DFT results

Task: estimate the r2SCAN+rVV10 result for the band of the symmetric Si-Cl stretch of Cl bonded to Si (mixed with the Si-Si stretch of Si bonded to C, two Cl and Si; one mode per cell) at the reacting site after the step Si-H* + Si(nPr)Cl3 → Si-Si(nPr)Cl2* + HCl on H–Si(100)(2×1) with one Si–H bond per dimer atom (cell area 1.2 nm²) (remark: the product may have lower forms).
Answer: mean bond distance of the stretching bonds 2.072 Å, bond-parallel Cartesian force constant k∥ between the two bonded atoms 12.8 eV/Å² and weight of the assigned motion in the band 48 %

Q: What does r2SCAN give for an O atom (bonded to 2 In and 1 Zn; 2.72 Å from the defect) at interstitial H (charge -1; as a hydroxyl; nearest metals Zn at 2.3 Å, In at 2.5 Å, Zn at 2.5 Å, In at 2.6 Å and Ga at 2.7 Å) in non-crystalline In–Ga–Zn oxide with [In]:[Ga]:[Zn] = 2:1:2 (remark: such values missed their lab check; a learned potential made the glass; it may ionize in a larger cell; metals trap two of the electrons, and in HSE06 such forms are almost never as stable as charge +1; includes a lasting rearrangement of the glass)?
A: The NQCC C_Q for ¹⁷O is 5.13 MHz and the quadrupolar asymmetry is 0.74.

Task: estimate the HSE06 on r2SCAN geometries result for an O atom (bonded to 1 In, 1 Ga and 1 Zn; 2.69 Å from the defect) at an O vacancy (charge 0; the missing O was bonded to 1 In, 1 Ga and 1 Zn; nearest metals In at 1.4 Å, Ga at 1.4 Å, Zn at 2.6 Å, Zn at 3.4 Å and Zn at 3.5 Å) in a-InGaZnO4 at a low density of 5.24 g/cm³ (remark: such values missed their lab check; a learned potential made the glass).
Answer: NQCC C_Q for ¹⁷O 5.61 MHz

Task: estimate the harmonic transition-state theory on optB88-vdW//rev-vdW-DF2 result for the reaction MoH2Cp2* → MoH2(cyclo[CCHCHCHCH])(Cp)* + H* on Si-terminated tetragonal MoSi2(112) precovered with 15.7 Si per nm² (surface cell area 1.65 nm²) (remark: the same calculation in rev-vdW-DF2 missed its lab check on clean surfaces' barriers; the barrier may be far too high, as the path may not begin at the reactant's lowest pose; the surface itself rearranges; the layer rearranges into a lower form than its reference; the search may have missed a lower arrangement of the layer; the layer is metastable; may be too fast, as any rise to the separated fragments isn't counted).
Answer: log10 of the reactive sticking coefficient at 300 °C -4.2

Q: What does optB88-vdW//rev-vdW-DF2 give for the reaction Ru(CH2CHCHCH2)(PhEt)* → Ru(cyclo[C(CHCH3)CHCHCHCHCH])(CH2CHCHCH2)* + H* on Ru(0001) precovered with 3.8 NH per nm² (1.59 nm² cell, PhEt: ethylbenzene) (remark: the same calculation in rev-vdW-DF2 missed its lab check on clean surfaces' barriers)?
A: The intrinsic activation energy of the surface step, from the adsorbed reactant is 0.17 eV, the saddle-point energy with respect to the gaseous reactant is -1.86 eV and the ΔETS relative to the clean surface (gas-phase reference for both) is 0.88 eV.

Task: estimate the CCSD(T)//ωB97X-D3(BJ) result for the gas-phase electron-impact dissociative ionization TiClBr3 + e⁻ → Cl⁺ + TiBr3 + 2e⁻ (remark: not checked against measurements; some of this molecule's thresholds have a large triples correction).
Answer: 0 K thermochemical threshold energy 16.91 eV

Q: What does r2SCAN + Boltzmann transport with a constant mean free path give for cubic LiAg2Ge (Fm-3m) (r²SCAN geometry) (remark: this method missed its lab check)?
A: The ordinary RH at 295 K (low-field limit, negative if electron-like) is 2.08 ×10⁻¹⁰ m³/C.

Q: What does ωB97M-V/SMD//B3LYP-D4 give for the cleavage of the Si–H bond in the SiH(GeH3)F–H cluster model of SiGe by HF2⁻ in aqueous solution (extra explicit waters: 3, etchant: 1 M, mechanism: associative) (remark: this method missed its lab check)?
A: The gas-phase electronic contribution to the activation free energy at 25 °C is -33.6 kJ/mol, the solvation part of ΔG_act (continuum model, T = 25 °C) is 40.8 kJ/mol, the ΔZPE term of the free-energy barrier ΔG‡ at 25 °C is 1.3 kJ/mol, the thermal enthalpy correction to ΔG‡ (excluding ZPE) at 25 °C is 2.1 kJ/mol and the activation entropy term −TΔS‡ at 25 °C is 46.9 kJ/mol.

Task: estimate the PBE0-D3(BJ) on r2SCAN+rVV10 geometries result for one H2 molecule in amorphous Si28B24N54C8H10 cell representing SiBCN with 8 at.% H (at the diffusion bottleneck of one model cell, within a ring of 8 silicon, 3 boron and 11 nitrogen atoms, centred 1.91 Å from the nearest atom of the undistorted glass, with a closest contact of 1.86 Å between H and H) (remark: not checked against measurements; the glass is a bond-switching model; for the intact gas, which may also react with the glass).
Answer: ETS − E_gas for permeation (TS: highest point of the easiest path through the glass, gas: free-gas reference state) 0.22 eV and diffusion barrier (highest point on the lowest-barrier path through the glass, relative to the lowest-energy site) 0.43 eV

Task: estimate the rev-vdW-DF2 result for an ordered monolayer of the carboxylic acid C11H5F17O2 (R-COOH → RCOO* + H*, R = 1H,1H,2H,2H-perfluorodecyl, H* on a surface anion) on bare α-Al2O3(0001) (2.04 molecules per nm², 2 per cell) (remark: this kind of calculation missed its lab check; a surface atom has sunk, which raises the work function, and another form may be as low).
Answer: film thickness from the topmost atom of the uncoated substrate to the topmost atom of the monolayer, ignoring hydrogen 9.5 Å

Task: estimate the PBEsol result for anatase-type TiO2 with 4 substitutional Ta and 1 vacancy, all on the Ti sublattice, per 16-formula-unit cell (most stable arrangement identified, C2 cell fully relaxed at 0 GPa, ideal anatase axis convention with a ≤ b) (remark: the same calculation in r2SCAN+rVV10 missed its lab check; functionals disagree on whether it's polar).
Answer: wavenumber of the soft transverse optical phonon polarised along a 27 cm-1, ω_soft (E ∥ b) 27 cm-1, soft-mode frequency (E ∥ c) 298 cm-1, fraction of the a-axis ionic permittivity due to the soft mode 0.21, soft-mode fraction of the ionic dielectric constant along b 0.21 and soft-mode fraction of the ionic dielectric tensor component ε_ion,cc 0.29

Q: What does r2SCAN+rVV10 give for wurtzite ZnO with Mg on 25% of the cation sites, with the dopants confined to every second basal plane (stress-free, Zn36Mg12O48 cell, single domain)?
A: The clamped-ion piezoelectric coefficient e33 is -0.53 C m⁻², the relaxed-ion minus clamped-ion piezoelectric constant e33 is 1.94 C m⁻² and the clamped-ion elastic modulus C33 is 298 GPa.

Task: estimate the LAK on r2SCAN geometries result for a Zn atom (bonded to 4 O; 3.69 Å from the defect) at interstitial H (charge -1; as H on metal; nearest metals Ga at 1.6 Å, Ga at 2.5 Å, Ga at 2.8 Å, Ga at 3.0 Å and Ga at 3.3 Å) in amorphous Ga-Zn-O with Ga:Zn = 5:1 (remark: such values missed their lab check; a learned potential made the glass; usually not the lowest form at this charge).
Answer: ⁶⁷Zn quadrupole coupling constant (C_Q) 27.4 MHz

Q: What does RPBE//rev-vdW-DF2 give for the reaction Rh(CH2CHCH2)3* + O* → Rh(CH2CHCH2)2* + CH2CHCH2O* on Rh(111) precovered with 5.7 CO per nm² (surface cell area 1.57 nm²) (remark: the barrier may be too low, as DFT didn't follow the whole path; DFT didn't follow the whole path)?
A: The activation energy relative to the separately adsorbed reactants is 1.56 eV and the activation energy of the reverse reaction from the separately adsorbed products is 1.89 eV.

Q: What does transition-state theory on optB88-vdW//r2SCAN+rVV10 (no better than guessing on published processes) give for the initial uptake of (1-ethyl-1,4-cyclohexadiene)(ethylbenzene)ruthenium after the inhibitor bis(dimethylamino)dimethylsilane (100 Pa; a layer with a one-molecule gap in each cell wherever it stays) on pair of bare Ru(0001) and, as its reference, amorphous SiO2 with 4.1 OH/nm² (gas-phase precursor at a pressure of 10 Pa) (remark: r2SCAN+rVV10 missed its lab check on sticking probabilities; first steps on ideal surfaces, not a film's selectivity; one patch of a glass that a learned potential made; the limits are for a further step that takes 1 s or no time; the reference surface relaxed to a lower form; the slab has a lower form; this approach missed its lab check on selectivity; uptake on Ru(0001) is rough; uptake on SiO2 is rough)?
A: The lower bound on the orders of magnitude by which uptake is faster on Ru(0001) than on SiO2 at 150 °C is 0.0, the lower bound on the orders of magnitude by which uptake is faster on Ru(0001) than on SiO2 at 250 °C is 8.4, the lower bound on the orders of magnitude by which uptake is faster on Ru(0001) than on SiO2 at 350 °C is 5.1, the orders of magnitude by which uptake on Ru(0001) is faster than on SiO2 at 150 °C, upper limit is 16.3, the orders of magnitude by which uptake on Ru(0001) is faster than on SiO2 at 250 °C, upper limit is 17.1 and the orders of magnitude by which uptake on Ru(0001) is faster than on SiO2 at 350 °C, upper limit is 17.5.

Q: What does r2SCAN+rVV10 give for one NO molecule in densified glassy SiO2 (guest in the most stable position of one cell, its centre 2.96 Å from the nearest atom of the empty glass, nearest guest–host pair N–O at 2.88 Å) (remark: not checked against measurements; the glass is a bond-switching model; the search can miss sites where the gas takes an electron or reacts)?
A: The E_sol (vs. free gas, < 0 if bound) is -0.37 eV and the E_sol(with ZPE) − E_sol(without ZPE) is 0.03 eV.

Q: What does r2SCAN give for an O atom (bonded to 1 In, 1 Ga and 1 Zn; to 2 In, 1 Ga and 1 Zn without the defect; 3.15 Å from the defect) at an O vacancy (charge 0; the missing O was bonded to 2 In, 1 Ga and 1 Zn; nearest metals Ga at 1.3 Å, In at 2.0 Å, In at 2.4 Å, Zn at 2.5 Å and In at 3.5 Å) in non-crystalline In–Ga–Zn oxide with [In]:[Ga]:[Zn] = 4:1:1 (remark: such values missed their lab check; a learned potential made the glass)?
A: The NQCC C_Q for ¹⁷O is 3.93 MHz and the quadrupolar asymmetry is 0.37.

Task: estimate the HSE06 on r2SCAN+rVV10 geometries result for a freestanding HfO2 membrane with (100) faces and 3 cation layers, derived from the tetragonal P42/nmc polymorph (3.6 x 3.6 x 5.2 Å reference cell for hkl, uncovered surfaces) (remark: not checked against measurements).
Answer: relative energy of the parent bulk polymorph, referenced to bulk monoclinic P21/c 154.7 meV per cation

Q: What does HSE06 give for As at an interstitial site in zincblende GeSi (remark: a lower state may be missing; this method missed its lab check on levels)?
A: The zero-phonon energy for electron capture at a centre of charge +1 is 0.58 eV, the dFC (electron capture, initial charge state +1) is 0.23 eV, the average phonon energy ⟨ħω⟩ for electron trapping at a defect of charge +1 is 22 meV, the S (Huang–Rhys, lower bound) for e⁻ capture at q = +1 is 10.7, the classical barrier for nonradiative electron capture in the +1 charge state is 0.13 eV and the free-to-bound emission peak (radiative electron capture, initial q = +1) is 0.35 eV.

Q: What does RPBE//rev-vdW-DF2 give for the reaction WBr2* + H* → WBr* + HBr* on the W(110) surface (remark: probably too high; only an estimate, as no saddle converged)?
A: The activation energy relative to the separately adsorbed reactants is 2.35 eV.

Q: What does r2SCAN give for an O atom (neighbours Zn at 1.94 Å (which has 4 O), Zn at 2.00 Å (4 O), Zn at 2.01 Å (4 O), Zn at 2.04 Å (4 O); 2.44 Å from the defect) at interstitial H (charge 0; as H on metal; nearest metals Zn at 1.7 Å, Zn at 1.8 Å, Zn at 2.9 Å, Zn at 3.2 Å and Zn at 3.2 Å) in amorphous In-Zn oxide (In:Zn = 1:5) (remark: a learned potential made the glass; this form is never the stable one in HSE06)?
A: The l = 0 component of the spin population in the atom's PAW augmentation sphere is 0.006 electrons and the α minus β p-electron population in the atom's PAW sphere is 0.139 electrons.

Q: What does PBE0-D3(BJ) give for the gas-phase reaction AlH3(CO) → AlH3 + CO (remark: this method missed its lab check)?
A: The reaction enthalpy for bond cleavage at 298 K is 55.3 kJ/mol and the molar reaction entropy Δ_rS_m at 298 K and 1 bar is 121 J/(mol K).

Task: estimate the PBEsol result for orthorhombic RhSe2 (rhodium diselenide) (Pnma) (relaxed using the r2SCAN functional, b the shortest axis and a the longest) (remark: it has a gap, or nearly one, in some functional, so may be no metal).
Answer: ballistic conductance per unit area across the (001) plane 0.112 ×10¹⁵ S/m², ballistic conductance per unit area across the (100) plane 0.107 ×10¹⁵ S/m², ballistic conductance per unit area across the (010) plane 0.111 ×10¹⁵ S/m², ballistic conductance per unit area across the (110) plane 0.111 ×10¹⁵ S/m², ballistic conductance per unit area across the (101) plane 0.112 ×10¹⁵ S/m² and ballistic conductance per unit area across the (011) plane 0.109 ×10¹⁵ S/m²

Q: What does optB88-vdW//rev-vdW-DF2 give for I–Si bond scission of SiI* to I* + Si* over Mo(321) (remark: the same calculation in rev-vdW-DF2 missed its lab check; the saddle is mainly another motion than the bond's breaking)?
A: The intrinsic activation energy of the surface step, from the adsorbed reactant is 0.09 eV.

Task: estimate the r2SCAN + transition-state theory with a kT/h prefactor result for O vacancy near the amorphous HfO2/amorphous InGa3Zn2O8 interface (1.7 Å into the amorphous InGa3Zn2O8 from interface 2, total charge +2, reaction: H in the O vacancy + H on a nearby anion → the vacancy + H2) (remark: one path at one site in one model; not checked against measurements).
Answer: base-10 logarithm of the zero-point-corrected forward rate in s⁻¹ at 125 °C 5.9, base-10 logarithm of the zero-point-corrected forward rate in s⁻¹ at 400 °C 9.0, log10 kr (s⁻¹, ZPE-corrected, T = 125 °C) 9.2 and log10 kr (s⁻¹, ZPE-corrected, T = 400 °C) 10.9

Q: What does HSE06 on r2SCAN geometries give for a Zn atom (bonded to 4 O; 3.50 Å from the defect) at an O vacancy holding two H (charge +2; as one H on metal and a hydroxyl; the missing O was bonded to 1 In and 3 Zn; nearest metals Zn at 1.9 Å, Zn at 2.0 Å, Zn at 2.4 Å, In at 2.6 Å and Ga at 3.1 Å) in amorphous In-Ga-Zn oxide (In:Ga:Zn = 1:1:4) (remark: such values missed their lab check; a learned potential made the glass)?
A: The ⁶⁷Zn quadrupole coupling constant (C_Q) is 19.5 MHz.

Q: What does scalar-relativistic r2SCAN give for the isolated neutral As–Xe diatomic system (spin treatment: unrestricted, state: lowest found)?
A: The S² expectation value at an internuclear distance of 3.5 Å is 3.75 and the S² expectation value at an internuclear distance of 3.75 Å is 3.75.

Q: What does LDA give for a perovskite SrTiO3/BaZrO3 (001) superlattice (3 and 1 cation planes in turn, stress-free, space group Pc, pseudocubic axes a ≤ b) (remark: the same calculation in PBEsol on the r2SCAN+rVV10 structure missed its lab check)?
A: The aa component of the electronic dielectric tensor is 5.63, the ion-clamped dielectric constant along b is 5.63 and the high-frequency relative permittivity parallel to the c axis is 5.81.

Task: estimate the r2SCAN-D4//ωB97X-D3(BJ) result for the gas-phase reaction MoOF4 + cyclo[NHSiH2NHSiH2] → MoO(NHSiH2NHSiH2F)F3 (second reactant: a molecular model of a silazane ring of two Si; surface modeled: silicon nitride) (remark: not checked against measurements; a structure keeps a stray imaginary mode).
Answer: activation enthalpy ΔH‡ at 298 K for the singlet pathway from isolated reactants -36.4 kJ/mol

Task: estimate the r2SCAN ΔSCF result for a Ga atom (neighbours O at 1.84, 1.85 and 1.86 Å; H at 1.61 Å; nearest metal In at 3.03 Å; 1.61 Å from the defect) at an O vacancy holding two H (charge 0; as two H on metals; the missing O was bonded to 1 In, 1 Ga and 2 Zn; nearest metals Ga at 1.9 Å, Zn at 2.1 Å, Zn at 2.1 Å, In at 2.4 Å and Zn at 3.3 Å) in non-crystalline In–Ga–Zn oxide with [In]:[Ga]:[Zn] = 2:1:3 (remark: not checked against measurements; a learned potential made the glass).
Answer: Ga 2p core-level binding energy shift relative to the Ga average in the defect-free film 0.08 eV

Q: What does B3LYP-D4/C-PCM give for TS2 of the aqueous Ge(OH)F2-OGe(OH)3 + F⁻ reaction (Ge–O cleavage, cluster model of GeO2) (3 further explicit waters, etchant at 1 mol/L, associative path; at this point: Ge-O forms)?
A: The Ge–O distance to the leaving group is 1.814 Å, the magnitude of the imaginary frequency ν‡ is 77 cm-1, the forming Ge–O bond distance is 2.874 Å and the angle between the incoming and leaving groups at the reaction center is 74 deg.

Q: What does transition-state theory on rev-vdW-DF2//r2SCAN+rVV10 (no better than guessing on published processes) give for the initial uptake of tricarbonyl(trimethylenemethane)ruthenium after the inhibitor benzenethiol (100 Pa; a full layer wherever it stays) on bare TiN(100) versus amorphous SiO2 with 4.1 OH per nm² (precursor at 10 Pa) (remark: this method missed its lab check on sticking probabilities; first steps on ideal surfaces, not a film's selectivity; one patch of a glass that a learned potential made; the limits are for a further step that takes 1 s or no time; the reference surface relaxed to a lower form; the slab has a lower form; this approach missed its lab check on selectivity; uptake on TiN(100) is rough)?
A: The lower limit of log10 of the uptake rate on TiN(100) over that on SiO2 at 150 °C is -11.0, the lower limit of log10 of the uptake rate on TiN(100) over that on SiO2 at 250 °C is -9.3, the lower limit of log10 of the uptake rate on TiN(100) over that on SiO2 at 350 °C is -7.9, the upper estimate of the log10 relative uptake rate, TiN (100) versus SiO2, at 150 °C is -7.1, the upper estimate of the log10 relative uptake rate, TiN (100) versus SiO2, at 250 °C is -3.8 and the upper estimate of the log10 relative uptake rate, TiN (100) versus SiO2, at 350 °C is -1.2.